DFT results

DFT-PBEsol run on InNbO4 in Cmmm, no. 65, +2.4% biaxial strain in the (010) plane finished: lattice constant a = 6.925 Å, lattice constant b = 6.884 Å, lattice constant c = 3.210 Å, density = 5.896 g/cm³, mean distance to the nearest neighbour = 2.031 Å, shortest distance from In to its first shell of neighbours = 2.185 Å
GW (G₀W₀@PBE) run on Ruddlesden-Popper Ba2SnO4 in I4/mmm, no. 139 finished: theoretical smallest direct gap = 4.626 eV
DFT-r2SCAN run on NbRuCo2 in Pmm2, no. 25, +1% uniaxial strain along [100] finished: density of states within about 0.4 eV of the Fermi level = 0.928 states/eV per atom
PET-OMat-S (machine-learned potential) run on Fe4Ni in Fmmm, +2% biaxial strain in the (001) plane finished: energy relative to the unstrained cell = 7.544 meV/atom, mean in-plane stress, positive in tension = 5.087 GPa
SevenNet-l3i5 (machine-learned potential) run on BiNiO3 in R3c, no. 161 (remark: doubtful: it relaxed to a cell whose proportions differ from the given one's by over 8%) finished: volume = 12.8 Å³/atom
r²SCAN+rVV10 run on TiSiC2 in R3m finished: theoretical smallest direct gap = 1.641 eV
DFT-HSE06 run on TiWO5 in I4mm, no. 107 finished: theoretical band gap = 1.92 eV
DFT-PBE run on ZrSnS4, 2D slab finished: theoretical smallest direct gap = 0.856 eV